First-principles data

A (100) slab of Ga2Pd2Ce [P4/nmm] (slab thickness = 8.4 Å) was studied in GGA-PBEsol, where its work function equals 4.05 eV.
Within GGA-PBE, a (010) slab of SrCl2 [Pnnm] (slab thickness = 10.0 Å) is found to have an electron affinity (EA) of 2.40 eV.
Within GGA-PBE, Cd4Ca4AsP3Cl4 [P-6m2] is found to have a V/N of 28.1 Å³ per atom.
Within HSE06 hybrid DFT, a (110)-oriented film of SiS2 (approximately 14 Å thick) is found to have a theoretical bandgap energy of 3.54 eV.
Within GGA-PBEsol, a (001) slab of LiF (slab thickness = 22.0 Å) is found to have a theoretical bandgap energy of 6.95 eV. In experiments on bulk LiF (rock salt, Fm-3m), the band gap is 13.7 eV (mostly low-temperature values).
4Hb-TaSe2 [P6_3/mmc] was studied in rev-vdW-DF2, where its density of electronic states g(E) within roughly 0.4 eV on either side of the Fermi level equals 0.555 states/eV per atom.
Within GGA-PBE, GaFe3N [Pm-3m] (remark: doubtful) is found to have a theoretical bandgap energy of 0.00 eV.
Cl substituting for S in millerite (NiS) [R3m] (16.7% Cl) was studied in r2SCAN meta-GGA, where its cell length a equals 9.624 Å, its lattice parameter c equals 3.181 Å, its average distance from the dopant site to its 5 nearest neighbors equals 2.590 Å and its ΔV_atom/V_atom equals 4.221 %.
Within HSE06@PBE, a sheet of CaH4CdO4 [P2/m] (2 layers) is found to have a theoretical lowest direct band-gap energy E_dir of 4.432 eV.
Within GGA-PBE, a (100) slab of tetragonal rutile VO2 (slab thickness = 4.5 Å) is found to have a density of electronic states g(E) within roughly 0.2 eV on either side of the Fermi level of 0.964 states/eV per atom.
Within GGA-PBEsol, a neutral Ba vacancy (site 3 of 3) in Ba4Nb2O9 [P63/m] (30-atom cell) is found to have a total spin moment per cell of 1.996 μ_B and a largest local magnetic moment (spin contribution) of 0.217 μ_B.
Within GGA-PBE, a (101) slab of Fe2KAs2 [I4/mmm] (slab thickness = 7.1 Å) (remark: doubtful: it includes the strain energy of another functional's geometry) is found to have a surface formation energy of 0.86 J/m^2.
Within PW91, a (010) slab of Nb2Zr [Fmmm] (slab thickness = 14.8 Å) is found to have a density of states at the Fermi energy of 1.601 states/eV per atom.
A neutral Hg-on-Zn antisite (site 4 of 4) in HgZn4S3Se2 [Cm] (30-atom cell, from the pure elements) was studied in PET-OMat-S+D3(BJ) (machine-learned potential), where its formation energy equals 1.37 eV.
A (001) slab of Zn2CuAs2O8 [P-1] (slab thickness = 6.3 Å) was studied in GGA-PBEsol, where its surface formation energy equals 0.26 J/m^2.
The (001) surface of rock-salt TiN [Fm-3m] (4.2 Å film) was studied in GGA-PBE, where its density of electronic states g(E) within roughly 0.2 eV on either side of the Fermi level equals 0.551 states/eV per atom.
Within GGA-PBEsol, a (11-20) slab of FeNi [P-6m2] (slab thickness = 4.9 Å) is found to have a surface formation energy of 2.63 J/m^2.
Within PBE+D3(BJ), a 2D slab of VScTe10 [Amm2] (1 ML) (remark: doubtful) is found to have a magnetic moment per atom of 0.07 Bohr magnetons per atom.
Sn2Ni2ZrHf [R3m] was studied in PET-OMat-S+D3(BJ) (machine-learned potential) (remark: without LO-TO splitting), where its highest-frequency Γ mode without LO–TO splitting equals 236 cm⁻¹.
SnGeSi10 [Cm] was studied in GLLB-SC, where its directionally averaged hole effective mass (harmonic mean) equals 0.211 m0.
Within GGA-PBEsol, a B substitutional on N (site 1 of 2) in Hf4CN3 [Cmmm] (1/12 substitution) (remark: doubtful) is found to have a density of electronic states g(E) within roughly 0.4 eV on either side of the Fermi level of 0.226 states/eV per atom.
A neutral As-on-P antisite (site 2 of 2) in Ga3P2As [P3m1] (24-atom supercell, elemental reference states) was studied in GGA-PBE, where its formation energy equals 0.18 eV.
TiZrSrBaO6 [F-43m] was studied in DFT-LDA, where its average high-frequency dielectric constant equals 5.511, its static refractive index n(0) averaged over directions equals 2.348 and its birefringence Δn (ne − no) equals 0.000.
Within r²SCAN+SOC, a (11-20) slab of W2TaN3 [P-6m2] (slab thickness = 8.7 Å) (remark: doubtful: it includes the strain energy of another functional's geometry) is found to have a surface formation energy of 2.09 J/m^2.